r2SCAN+rVV10 run on wurtzite Zn0.67Mg0.33O with Li on 4.17% of the cation sites and compensating vacancies on 2.08% of the O sites, stress-free, one quasi-random Zn30Mg16Li2O47 cell (remark: not checked against measurements) finished: k_t² = 14.8 %
PBE0-D3(BJ)/SMD//B3LYP-D4 run on the aqueous cleavage of the Si-Si bond of SiH2(SiH3)-SiH3 (a cluster model of silicon) by HCl, 3 further explicit waters, etchant at 1 mol/L, its parts already together, direct path with no adduct (remark: this method missed its lab check) finished: activation free energy at 25 °C (largest rise from the reactants or any earlier minimum) = 130.8 kJ/mol, log₁₀(k_TST/s⁻¹) per bond (25 °C, [preassociated etchant] = 1 M) = -10.1
r2SCAN+rVV10 run on polar orthorhombic (Pca21) HfO2 with Si on 6.25% of the cation sites, (111) film at +1% biaxial strain, one quasi-random Hf30Si2O64 cell finished: mean Born charge of silicon = 4.37 e, mean Born charge of hafnium = 5.18 e, mean Born charge of oxygen = -2.57 e
rev-vdW-DF2 run on atomic H on the stepped Ru(10-15) surface, 1.0 H atoms/nm², most stable site finished: vertical offset of H above the highest atoms of the clean substrate = 1.05 Å, shortest H–Ru distance = 1.81 Å, Bader net atomic charge Q(H) = -0.26 e
DFT-HSE06 run on GaN, selenium atom occupying a nitrogen lattice site (SeN), in its lowest form at each charge (remark: not checked against measurements) finished: lowest principal value of the elastic dipole tensor for q = +1, E_F = E_VBM (positive = expansive) = 19.3 eV, elastic dipole P_mid (intermediate eigenvalue, positive for outward expansion of the crystal), charge +1, E_F = VBM = 21.0 eV, maximum principal elastic dipole, charge +1, E_F − E_VBM = 0 (positive for expansion) = 21.0 eV
ωB97X-D3(BJ) run on gaseous IrO(OH)⁺, doublet, cation of: hydroxooxoiridium finished: E_ZPE = 0.444 eV, ω_min (harmonic) = 41 cm^-1, highest harmonic frequency = 3769 cm^-1
PBEsol at r2SCAN's lattice run on sinoite (Si2N2O), carbon atom occupying a nitrogen lattice site (CN), charge +1, C1 symmetry, atom: the defect's C, with 3 Si as neighbours finished: Einstein frequency along the stiffest axis (all other atoms fixed) = 869 cm^-1
ωB97M-V//ωB97X-D3(BJ) run on gaseous InF3(C2H4), name: (ethylene)trifluoroindium (remark: not checked against measurements) finished: ionization energy without geometry relaxation = 12.31 eV, IP_ad (cation rearranges during geometry optimization) = 10.24 eV, vertical electron affinity EA_v = 0.27 eV, electron affinity E(optimized neutral) − E(optimized anion) = 1.86 eV, vertical detachment energy of the anion = 3.22 eV
optB88-vdW//rev-vdW-DF2 run on CH2C adsorbed on the Al/Co-terminated CoAl(110) surface (remark: the same calculation in rev-vdW-DF2 missed its lab check) finished: formation energy with CH4(g) and H2(g) as reference states = 1.78 eV
r2SCAN+rVV10 on rescaled r2SCAN geometries run on OsAl (Pm-3m), interstitial C, most stable site, C next to 2 Al and 4 Os, C taken from diamond (remark: not checked against measurements) finished: solution energy E_sol excluding zero-point energy = 1.58 eV
DFT-PBEsol run on [1-100] symmetric tilt grain boundary with (11-28) boundary plane in hcp Zr (remark: the same calculation in r2SCAN missed its lab check; may depend on the cell's size; the boundary is a wide layer) finished: excess energy of the grain boundary per unit area = 0.614 J m-2
CCSD(T) with measured sublimation enthalpies and rev-vdW-DF2's formation energy of the solid run on reaction Ti(C6H6)2(g) + Al(C2H5)3(g) → TiAl(s) + 3/2 C6H6(g) + 9/2 C2H4(g) finished: ΔH(298 K) of reaction = 2.01 eV
transition-state theory on rev-vdW-DF2//r2SCAN+rVV10 run on SiO2(101) surface (α-cristobalite) bearing 4.9 OH/nm² as single silanols, reaction O-SiMe3* + Si2Cl6 → O-Si(SiCl3)Cl2* + SiMe3Cl (inhibitor's displacement; following O-H* + SiMe3(NMe2) → O-SiMe3* + HNMe2; the grafted Si is bonded to one O of the surface; SiCl3 = trichlorosilyl), 1.63 nm² cell (remark: not checked against measurements) finished: log10 k (s⁻¹) for barrier crossing from the adsorbed state, 100 °C = -28.2, log10 k (s⁻¹) for barrier crossing from the adsorbed state, 200 °C = -20.1, log10 k (s⁻¹) for barrier crossing from the adsorbed state, 300 °C = -14.8, log10 k (s⁻¹) for barrier crossing from the adsorbed state, 400 °C = -11.1
optB88-vdW//rev-vdW-DF2 run on reaction Rh(acac)3* → Rh(CH3C(O)CHC(CH2)O)(acac)2* + H* on Rh(111) precovered with 15.9 Si per nm², 1.57 nm² cell, acac: acetylacetonate (remark: this method puts whole depositions too far uphill) finished: reaction energy with each species adsorbed separately = -1.42 eV
r2SCAN + T-matrix and Boltzmann transport run on sapphire (Al2O3), phosphorus atom occupying an oxygen lattice site (PO), neutral, 1 unpaired electron, 1e20 defects/cm³ (remark: this method missed its lab check; leaves out scattering by the defect's spin or reorientation) finished: mean inverse phonon lifetime at 2 THz from defect-induced force-constant changes alone = 1.2 ns⁻¹, mean inverse phonon lifetime at 3 THz from defect-induced force-constant changes alone = 7.3 ns⁻¹, mean inverse phonon lifetime at 4 THz from defect-induced force-constant changes alone = 33 ns⁻¹, mean inverse phonon lifetime at 6 THz from defect-induced force-constant changes alone = 210 ns⁻¹, mean inverse phonon lifetime at 8 THz from defect-induced force-constant changes alone = 180 ns⁻¹, mean inverse phonon lifetime at 12 THz from defect-induced force-constant changes alone = 190 ns⁻¹
scalar-relativistic ωB97M-V run on an isolated pair of neutral Mn and Zn atoms, lowest electronic state found, head-on collision, by centre-of-mass energy (remark: not checked against measurements) finished: r_min(E = 1 eV) = 2.268 Å, r_min(E = 3 eV) = 1.928 Å, r_min(E = 10 eV) = 1.558 Å, r_min(E = 30 eV) = 1.265 Å, r_min(E = 100 eV) = 0.976 Å, r_min(E = 300 eV) = 0.740 Å